First-principles data

formula & symmetry & system & functional & result \\
\hline
Co$_2$Ni$_3$ (105) & I4/mmm & - & RPBE & adsorption energy of O by RPBE 0.166 eV \\
BFeSi & C2/m & - & DFT (r2SCAN) & largest atomic moment 1.08 μB; magnetisation 0.00 T; size of the spin polarisation at Fermi level 0.00 %; lead of parallel spins over the best other order -44 meV per magnetic atom \\
BaP$_{10}$Si$_7$ & P1 & - & DFT (r2SCAN) & density 2.88 g/cm³; energy above competing phases -41 meV/atom; cohesive energy 4.19 eV/atom \\
SiTiW & P$\bar{6}$2m & - & DFT (r2SCAN) & volume 15.0 Å³/atom \\
Si$_{24}$Ta$_{11}$W & C2 & - & DFT (PBEsol) & formation energy -0.56 eV/atom \\
Cu$_2$GeRaS$_4$ & P3$_1$21 & - & a calculation of effective masses (r²SCAN on HSE06's structure, without spin-orbit coupling) & density-of-states mass of the electrons 0.21 mₑ; density-of-states mass of the holes 1.70 mₑ; mean hole mass 1.42 mₑ; electrons' least distance to the next band, among the states near their edge 0.72 eV; electron mass in the lightest direction 0.22 mₑ; electron mass in the heaviest direction 0.22 mₑ \\
β-C$_2$NiO$_4$ & - & - & hybrid DFT (HSE06) & calculated least direct gap 5.31 eV; density 3.44 g/cm³; energy above competing phases 85 meV/atom \\
CuCd2GaSe4 & I-42m & interstitial Br & r²SCAN+rVV10, against HSE06's band edges & defect's donor level, below the conduction-band bottom 0.54 eV; defect's acceptor level, above the valence-band top 1.14 eV; defect's deepest level, from the nearer band edge 0.54 eV \\